Simulation summary

| crystal | case | functional | remark | result |
|---|---|---|---|---|
| Ru at the Σ9 (221)[1-10] symmetric tilt grain boundary in bcc Mo | substituting for Mo, 1.12 solute atoms per nm² | PBEsol + Landauer transport | the same calculation in r2SCAN missed its lab check on pure metals' clean boundaries; may not be converged | additional specific resistance due to the solute -0.004 fΩ m²; RA 0.842 fΩ m²; electron reflection coefficient R (mean) 51.0 %; G/A (Landauer) 0.6062 ×10¹⁵ S/m² |
| S substituting for Cu at the (211) twin boundary in θ-CuAl2 | 2.71 solute atoms per nm² | LAK + Landauer transport | the same calculation in r2SCAN missed its lab check on pure metals' clean boundaries; may include another fault beside the boundary; the solute changed the boundary's structure; may not be converged | additional specific resistance due to the solute 0.369 fΩ m²; RA 1.32 fΩ m²; electron reflection coefficient R (mean) 55.1 %; G/A (Landauer) 0.4186 ×10¹⁵ S/m² |
| Ni at the Σ5 (210)[001] symmetric tilt grain boundary in fcc Rh | substitutional (Rh replaced), solute loading 1.24 atoms per nm² | PBEsol + Landauer transport | the same calculation in r2SCAN missed its lab check on pure metals' clean boundaries; what a magnetic solute adds depends strongly on the functional; the functionals differ on the solute's moment; may not be converged; its magnetic state is unsure | additional specific resistance due to the solute 0.031 fΩ m²; RA 0.348 fΩ m²; electron reflection coefficient R (mean) 44.9 %; G/A (Landauer) 1.289 ×10¹⁵ S/m² |
| Ti-doped Σ13 (510)[001] symmetric tilt GB in fcc Cu | substitutional (Cu replaced), solute loading 3.07 atoms per nm² | PBEsol + Landauer transport | the same calculation in r2SCAN missed its lab check on pure metals' clean boundaries; may not be converged | additional specific resistance due to the solute 0.224 fΩ m²; RA 0.335 fΩ m²; electron reflection coefficient R (mean) 27.5 %; G/A (Landauer) 0.8211 ×10¹⁵ S/m² |
| asymmetric 53° grain boundary (12 -10 -2 3)/(-4 -6 10 13) in hcp Ru with interstitial C | MLIP stability rank 10/123 (rank 1 most stable), solute coverage 0.77 atoms/nm² | LAK + Landauer transport | the same calculation in r2SCAN missed its lab check on pure metals' clean boundaries; it moved off that site as it relaxed | additional specific resistance due to the solute -0.006 fΩ m²; RA 0.789 fΩ m²; mean electron reflection probability for incidence from the (12 -10 -2 3) grain 52.0 %; mean electron reflection probability for incidence from the (-4 -6 10 13) grain 59.2 %; G/A (Landauer) 0.7047 ×10¹⁵ S/m² |
| Co solute at the Σ9 (114)[1-10] STGB in bcc W | substitutional (W replaced), solute loading 2.35 atoms per nm² | LDA + Landauer transport | the same calculation in r2SCAN missed its lab check on pure metals' clean boundaries; the functionals differ widely on the added resistance; what a magnetic solute adds depends strongly on the functional; the functionals differ on the solute's moment; may not be converged; its magnetic state is unsure | additional specific resistance due to the solute 0.080 fΩ m²; RA 1.27 fΩ m²; electron reflection coefficient R (mean) 55.7 %; G/A (Landauer) 0.4377 ×10¹⁵ S/m² |
| Ni substituting for Al at the Σ3 (112)[1-10] symmetric tilt grain boundary in CsCl-type NiAl | GB solute coverage = 2.49 atoms nm⁻² | LAK + Landauer transport | the same calculation in r2SCAN missed its lab check on pure metals' clean boundaries; may not be converged | additional specific resistance due to the solute 0.077 fΩ m²; RA 0.383 fΩ m²; electron reflection coefficient R (mean) 28.6 %; G/A (Landauer) 0.7462 ×10¹⁵ S/m² |
| Co at the Σ5 (210)[001] symmetric tilt grain boundary in fcc Ir | substitutional (Ir replaced), solute loading 6.05 atoms per nm² | LDA + Landauer transport | the same calculation in r2SCAN missed its lab check on pure metals' clean boundaries; the functionals differ widely on the added resistance; what a magnetic solute adds depends strongly on the functional; may not be converged | additional specific resistance due to the solute 0.149 fΩ m²; RA 0.593 fΩ m²; electron reflection coefficient R (mean) 55.1 %; G/A (Landauer) 0.9300 ×10¹⁵ S/m² |